First-principles data

fluorite CaF2, (110) in-plane biaxial strain of +3%; r2SCAN; volumetric mass density 3.113 g/cm^3; mean nearest-neighbour distance 2.352 Å; shortest Ca–neighbor distance in the first coordination shell 2.352 Å; longest Ca–neighbour distance in the first coordination sphere 2.416 Å; ε⊥ (normal to the (110) plane) -2.426 %; vs measured: unstrained CaF2 (fluorite, Fm-3m): density = 3.2 g/cm³ (specific gravity)